Computed values

Hf3Zr3GaBi2 (space group P-62m); AM05; E_form -0.44 eV per atom
orthorhombic indium orthovanadate; GAM; E_form -1.80 eV per atom
HfNi2Ru4Zn (space group Amm2); r2SCAN+rVV10; E_form -0.06 eV per atom
CaCdFe2Ge4O12 (space group C2); r2SCAN; E_form -1.88 eV per atom
Hg2Zn2STe3 (space group Cm); HSE06; E_form -0.44 eV per atom
NiAu4Ag (space group P4/mmm); LDA (remark: doubtful: it includes the strain energy of another functional's geometry); E_form 0.03 eV per atom
Bi4TeSe3S2 (space group Cm); SCAN+rVV10 (remark: doubtful: it includes the strain energy of another functional's geometry); E_form -0.31 eV per atom
RbKAg2Cl6 (space group P-1); SCAN (remark: doubtful: it includes the strain energy of another functional's geometry); E_form -1.23 eV per atom
Ir2NiCu2Al5 (space group Amm2); PBEsol; E_form -0.59 eV per atom
HfTa2Ge2 (space group P4/mbm); HSE06 (remark: doubtful: it includes the strain energy of another functional's geometry); E_form -0.53 eV per atom
ScCuSSe (space group C2/m); HSE06; E_form -1.43 eV per atom
Ca2Pd (space group P-62m); r2SCAN+SOC (remark: doubtful: it includes the strain energy of another functional's geometry); E_form -0.50 eV per atom